Computed values

## α-gallium mononitride, zirconium diffusing interstitially, path: the lowest for long-range travel within one plane, charge +2
DFT (r2SCAN) results
remark: a rival form or path lies close; a doubtful electronic state; not checked against measurements
Em(ΔV/V0 = -1.5%, hydrostatic strain): 1.683 eV
Em(ΔV/V0 = +1.5%, hydrostatic strain): 1.678 eV
migration barrier Em (ε_biaxial = -2%, (001) plane): 1.463 eV
Em under [100] uniaxial stress at -1% strain (most favourable orientation): 1.627 eV
Em under [100] uniaxial stress at +1% strain (most favourable orientation): 1.693 eV

## fcc iridium (space group #225), iridium-vacancy-assisted migration of iridium-site molybdenum, path: the lowest for long-range travel
DFT (PBEsol) results
remark: a rival form or path lies close; this method missed its lab check
Em(ΔV/V0 = -1.5%, hydrostatic strain): 3.089 eV
Em(ΔV/V0 = +1.5%, hydrostatic strain): 2.875 eV
Em at -2% biaxial (111) in-plane strain, most favourable orientation: 3.154 eV
Em at +2% biaxial (111) in-plane strain, most favourable orientation: 2.711 eV
Em under [100] uniaxial stress at -1% strain (most favourable orientation): 2.938 eV
Em under [100] uniaxial stress at +1% strain (most favourable orientation): 2.823 eV

## sinoite (disilicon dinitride oxide), ruthenium diffusing interstitially, path: the lowest for long-range travel along one line, charge +1
DFT (r2SCAN) results
remark: a rival form or path lies close; the supercell may bias an open shell's anisotropy; not checked against measurements
Em(ΔV/V0 = -1.5%, hydrostatic strain): 0.689 eV
Em(ΔV/V0 = +1.5%, hydrostatic strain): 0.532 eV
migration barrier Em (ε_biaxial = -2%, (001) plane): 0.840 eV
migration barrier Em (ε_biaxial = +2%, (001) plane): 0.421 eV
diffusion barrier under uniaxial [100] loading, strain -1%: 0.611 eV
diffusion barrier under uniaxial [100] loading, strain +1%: 0.607 eV

## indium gallium zinc oxide (space group #10), nitrogen diffusing interstitially, with its cations ordered, path: the lowest for long-range travel along one line, charge +3
DFT (r2SCAN) results
remark: a rival form or path lies close; not checked against measurements
Em(ΔV/V0 = -1.5%, hydrostatic strain): 0.923 eV
Em(ΔV/V0 = +1.5%, hydrostatic strain): 1.028 eV
migration barrier Em (ε_biaxial = -2%, (001) plane): 0.799 eV
migration barrier Em (ε_biaxial = +2%, (001) plane): 1.126 eV
diffusion barrier under uniaxial [100] loading, strain -1%: 0.911 eV
diffusion barrier under uniaxial [100] loading, strain +1%: 1.034 eV

## body-centered cubic elemental tantalum, tantalum-vacancy-assisted migration of tantalum-site silicon, path: the lowest for long-range travel
DFT (PBEsol) results
remark: a rival form or path lies close; this method missed its lab check
Em(ΔV/V0 = -1.5%, hydrostatic strain): 0.828 eV
Em(ΔV/V0 = +1.5%, hydrostatic strain): 0.808 eV
Em at -2% biaxial (110) in-plane strain, most favourable orientation: 0.747 eV
Em at +2% biaxial (110) in-plane strain, most favourable orientation: 0.719 eV
Em under [100] uniaxial stress at -1% strain (most favourable orientation): 0.819 eV
Em under [100] uniaxial stress at +1% strain (most favourable orientation): 0.822 eV

## zinc-blende SiGe (space group F-43m), Co migration by the interstitial mechanism, an ordered alloy, path: the lowest for long-range travel, charge +1
DFT (r2SCAN) results
remark: a rival form or path lies close; not checked against measurements
Em(ΔV/V0 = -1.5%, hydrostatic strain): 0.747 eV
Em(ΔV/V0 = +1.5%, hydrostatic strain): 0.683 eV
Em at -2% biaxial (001) in-plane strain, most favourable orientation: 0.748 eV
Em at +2% biaxial (001) in-plane strain, most favourable orientation: 0.642 eV
Em under [110] uniaxial stress at -1% strain (most favourable orientation): 0.719 eV
Em under [110] uniaxial stress at +1% strain (most favourable orientation): 0.685 eV

## B4 zinc monoxide, indium diffusing interstitially, path: the lowest for long-range travel within one plane, charge +3
DFT (r2SCAN) results
remark: depends on the cell's size; not checked against measurements
Em(ΔV/V0 = -1.5%, hydrostatic strain): 1.376 eV
Em(ΔV/V0 = +1.5%, hydrostatic strain): 1.380 eV
migration barrier Em (ε_biaxial = -2%, (001) plane): 1.286 eV
migration barrier Em (ε_biaxial = +2%, (001) plane): 1.457 eV
Em under [100] uniaxial stress at -1% strain (most favourable orientation): 1.364 eV
Em under [100] uniaxial stress at +1% strain (most favourable orientation): 1.378 eV

## alpha-aluminium oxide (space group #167), aluminum-vacancy-assisted migration of aluminum-site germanium, path: the lowest for long-range travel within one plane, charge -2
DFT (r2SCAN) results
remark: a rival form or path lies close; not checked against measurements
Em(ΔV/V0 = -1.5%, hydrostatic strain): 2.322 eV
Em(ΔV/V0 = +1.5%, hydrostatic strain): 2.227 eV
migration barrier Em (ε_biaxial = -2%, (001) plane): 2.070 eV
migration barrier Em (ε_biaxial = +2%, (001) plane): 2.381 eV
Em under [100] uniaxial stress at -1% strain (most favourable orientation): 2.198 eV
Em under [100] uniaxial stress at +1% strain (most favourable orientation): 2.248 eV

## fcc platinum, platinum-vacancy-assisted migration of platinum-site magnesium, path: the lowest for long-range travel
DFT (PBEsol) results
remark: a rival form or path lies close; this method missed its lab check
Em(ΔV/V0 = -1.5%, hydrostatic strain): 1.418 eV
Em(ΔV/V0 = +1.5%, hydrostatic strain): 1.248 eV
Em at -2% biaxial (111) in-plane strain, most favourable orientation: 1.305 eV
Em at +2% biaxial (111) in-plane strain, most favourable orientation: 1.170 eV
Em under [100] uniaxial stress at -1% strain (most favourable orientation): 1.281 eV
Em under [100] uniaxial stress at +1% strain (most favourable orientation): 1.221 eV

## α-quartz GeO2 (space group P3121), B migration by the interstitial mechanism, path: the lowest for long-range travel, charge +1
DFT (r2SCAN) results
remark: not checked against measurements
Em(ΔV/V0 = -1.5%, hydrostatic strain): 2.730 eV
Em(ΔV/V0 = +1.5%, hydrostatic strain): 2.763 eV
migration barrier Em (ε_biaxial = -2%, (001) plane): 2.616 eV
migration barrier Em (ε_biaxial = +2%, (001) plane): 2.873 eV
Em under [100] uniaxial stress at -1% strain (most favourable orientation): 2.748 eV
Em under [100] uniaxial stress at +1% strain (most favourable orientation): 2.796 eV

## fcc gold, gold-vacancy-assisted migration of gold-site manganese, path: the lowest for long-range travel
DFT (PBEsol) results
remark: a rival form or path lies close; this method missed its lab check
Em(ΔV/V0 = -1.5%, hydrostatic strain): 0.882 eV
Em(ΔV/V0 = +1.5%, hydrostatic strain): 0.775 eV
Em at -2% biaxial (111) in-plane strain, most favourable orientation: 0.872 eV
Em at +2% biaxial (111) in-plane strain, most favourable orientation: 0.804 eV
Em under [100] uniaxial stress at -1% strain (most favourable orientation): 0.808 eV
Em under [100] uniaxial stress at +1% strain (most favourable orientation): 0.778 eV

## monoclinic hafnium dioxide (space group #14), vanadium diffusing interstitially, path: the lowest for long-range travel along one line, charge +2
DFT (r2SCAN) results
remark: a rival form or path lies close; the supercell may bias an open shell's anisotropy; not checked against measurements
Em(ΔV/V0 = -1.5%, hydrostatic strain): 2.831 eV
Em(ΔV/V0 = +1.5%, hydrostatic strain): 2.465 eV
migration barrier Em (ε_biaxial = -2%, (001) plane): 2.877 eV
diffusion barrier under uniaxial [100] loading, strain -1%: 2.763 eV
diffusion barrier under uniaxial [100] loading, strain +1%: 2.530 eV